SiGe (No. 164), +1% biaxial strain parallel to (0001) by r2SCAN → strain energy per atom 2.674 meV atom⁻¹, average in-plane stress (tensile positive) 2.095 GPa
W (Im-3m), +2% biaxial strain in the (111) plane by EAM (force field) → strain energy per atom 22.12 meV atom⁻¹, average in-plane stress (tensile positive) 11.82 GPa
rock-salt SrSe (No. 225), (001) biaxial strain, ε∥ = -3.6%, ε⊥ = 0 by optB88-vdW → strain energy per atom 34.69 meV atom⁻¹, average in-plane stress (tensile positive) -5.511 GPa
HfPtSi (No. 216), -1.5% biaxial strain parallel to (111) by rSCAN → strain energy per atom 8.601 meV atom⁻¹, average in-plane stress (tensile positive) -4.987 GPa
HP3-SiS2, -1.5% biaxial strain parallel to (001) by PBE+D3(BJ) → strain energy per atom 0.711 meV atom⁻¹, average in-plane stress (tensile positive) -0.370 GPa
rock-salt ScN (No. 225), uniaxial strain ∥ [001]: +1% by r2SCAN → strain energy per atom 1.263 meV atom⁻¹, uniaxial stress σ (positive in tension) 3.487 GPa
cubic BAs (F-43m), +3.6% uniaxial strain along [111], other dimensions held by PBE+D3 → strain energy per atom 16.98 meV atom⁻¹, uniaxial stress σ (positive in tension) 10.58 GPa
antifluorite Na2Se, +1% biaxial strain parallel to (110) by LDA → strain energy per atom 0.878 meV atom⁻¹, average in-plane stress (tensile positive) 0.555 GPa
rock-salt TiC, uniaxial strain ∥ [111]: -1% by GFN1-xTB (tight binding) → strain energy per atom 1.066 meV atom⁻¹, uniaxial stress σ (positive in tension) -3.535 GPa
2H-SiC (No. 186), (0001) biaxial strain, ε∥ = +3%, ε⊥ = 0 by PBEsol → strain energy per atom 32.85 meV atom⁻¹, average in-plane stress (tensile positive) 16.09 GPa
alpha-Li2O, -1% biaxial strain parallel to (001) by rigid-ion Morse (force field) → strain energy per atom 0.887 meV atom⁻¹, average in-plane stress (tensile positive) -1.732 GPa
Li2ZrN2 (No. 164), uniaxial strain ∥ [11-20]: -1% by PBEsol → strain energy per atom 1.091 meV atom⁻¹, uniaxial stress σ (positive in tension) -3.454 GPa
KTaO3 (No. 221), (001) biaxial strain, ε∥ = +2.4%, ε⊥ = 0 by PBEsol → strain energy per atom 21.79 meV atom⁻¹, average in-plane stress (tensile positive) 10.98 GPa
bct In, [001], [100] shear strain component = +4.5% by PET-MAD-S 1.6 (machine-learned potential) → strain energy per atom 0.573 meV atom⁻¹, stress in shear 0.168 GPa
Zn2SSe (No. 115), +4.5% biaxial strain parallel to (001) by PET-OMAD-S (machine-learned potential) → strain energy per atom 20.22 meV atom⁻¹, average in-plane stress (tensile positive) 3.280 GPa
CdTe, +3.6% biaxial strain parallel to (001) by MACE-MPA-0 (machine-learned potential) → strain energy per atom 8.788 meV atom⁻¹, average in-plane stress (tensile positive) 1.070 GPa